{"compound": "orthorhombic Ti2IrRh(001) surface", "space_group": "Cmcm, #63", "system": "8.5 Å thick layer", "method": "DFT (r2SCAN)", "electron work function [eV]": 4.47}
{"compound": "pyrite-type platinum dinitride", "system": "N-site Ni, 1/16 substitution", "method": "DD-r²SCANH", "remark": "doubtful", "calculated widest band gap in the vicinity of the Fermi level [eV]": 0.436, "calculated highest occupied to lowest unoccupied eigenvalue gap [eV]": 0.436}